DFT results

crystal; space group; case; method; result
Ba3B2As4; P212121; -2% biaxial strain in the (010) plane; PBEsol; "longest center-to-vertex distance in the As coordination polyhedron 1.876 angstrom; ε_zz (z normal to the (010) plane) 1.495 %"
Ta2AsP; Imm2; +1.5% [010] uniaxial strain; PBE; "longest center-to-vertex distance in the As coordination polyhedron 2.630 angstrom; mean transverse strain ε_trans -0.533 %"
In3Al3P2As4; Cm; ε_biax = -0.8% in the (010) plane; PBEsol; "longest center-to-vertex distance in the As coordination polyhedron 2.613 angstrom; ε_zz (z normal to the (010) plane) 0.563 %"
GaAlNAs; Pmm2; -1% [001] uniaxial strain; PBEsol; "longest center-to-vertex distance in the As coordination polyhedron 2.382 angstrom; mean transverse strain ε_trans 0.380 %"
LiFe2ZnAs2; Pmma; ε_biax = +1% in the (001) plane; PBEsol; "longest center-to-vertex distance in the As coordination polyhedron 2.804 angstrom; ε_zz (z normal to the (001) plane) -0.736 %"
Al4PAs2Sb; Pm; +1.6% [001] uniaxial strain; PBEsol; "longest center-to-vertex distance in the As coordination polyhedron 2.507 angstrom; mean transverse strain ε_trans -0.432 %"
Mg3Sb2As2P2; Cmm2; +0.5% [010] uniaxial strain; r2SCAN; "longest center-to-vertex distance in the As coordination polyhedron 2.795 angstrom; mean transverse strain ε_trans -0.174 %"
Ga5As3Sb2; Cm; ε_biax = -0.75% in the (001) plane; PBE; "longest center-to-vertex distance in the As coordination polyhedron 2.524 angstrom; ε_zz (z normal to the (001) plane) 0.548 %"
Cu3TaAs2I2; Cmm2; at 1.5 GPa; PBEsol; "longest center-to-vertex distance in the As coordination polyhedron 2.468 angstrom; (V − V_0)/V_0 -4.302 %"
Fe2AsSb; Amm2; ε_biax = +3% in the (001) plane; PBEsol; "longest center-to-vertex distance in the As coordination polyhedron 2.488 angstrom; ε_zz (z normal to the (001) plane) -2.988 %"
CuAsF4; Cmmm; pressure: 9 GPa; PBEsol; "longest center-to-vertex distance in the As coordination polyhedron 2.129 angstrom; (V − V_0)/V_0 -9.131 %"
TiPdAlAs; Pmn21; +0.8% [010] uniaxial strain; PBE; "longest center-to-vertex distance in the As coordination polyhedron 2.845 angstrom; mean transverse strain ε_trans -0.255 %"